DFT results

amorphous SiO2 slab bearing 4.1 OH per square nanometer of surface, band of the Hf-N stretch of N bonded to two C and Hf (mixed with the rock of CH3 bonded to N; symmetric N-C stretch of CH3 bonded to N; the higher in wavenumber of 2 such; one mode per cell) at the reacting site before the step O-H* + O-Hf(C5H5)(NMe2)2* → (O)2Hf(C5H5)(NMe2)* + HNMe2 (earlier: HfCp(NMe2)3 binds at O-H and loses NMe2 as HNMe2), simulation cell of 1.5 nm² by rev-vdW-DF2 (remark: such values missed their lab check in r2SCAN+rVV10; one small patch, and a learned potential made the glass) -> ω_harm 534 cm^-1